Calculated properties

| formula | functional | remark | log10 of the high-pressure-limit rate constant (cm³ molecule⁻¹ s⁻¹) at 100 °C | log10 of the high-pressure-limit rate constant (cm³ molecule⁻¹ s⁻¹) at 200 °C | log10 of the high-pressure-limit rate constant (cm³ molecule⁻¹ s⁻¹) at 300 °C | log10 of the high-pressure-limit rate constant (cm³ molecule⁻¹ s⁻¹) at 400 °C |
|---|---|---|---|---|---|---|
| the gas-phase silylation Al(CH3)3 + Si2Cl6 → Al(SiCl3)(CH3)2 + SiCl3CH3 | transition-state theory with Eckart tunneling on PBE0-D3(BJ)//ωB97X-D3(BJ) | not checked against measurements | -27.6 | -25.0 | -23.3 | -22.0 |
| gas-phase formation of Ga(CH3O)2(CH3) and CH4 from Ga(CH3O)(CH3)2 and CH3OH by protonolysis | transition-state theory with Eckart tunneling on CCSD(T)//ωB97X-D3(BJ) | the same calculation in ωB97M-V missed its lab check on rates; its basis overbinds saddles with such heavy atoms, so the barrier is probably too low | -21.6 | -20.2 | -19.2 | -18.4 |